In₂B₂N₃As (space group Imm2) was studied in HSE, where its calculated smallest valence-to-conduction band gap at the same k-point equals 0.701 eV.

chalcopyrite ZnSnP2 (space group I-42d) (+1% biaxial strain in the (110) plane) was studied in PBE0, where its calculated smallest valence-to-conduction band gap at the same k-point equals 2.160 eV. In the lab, unstrained ZnSnP2 (I-42d) shows a band gap of 1.66 eV (298 K, direct).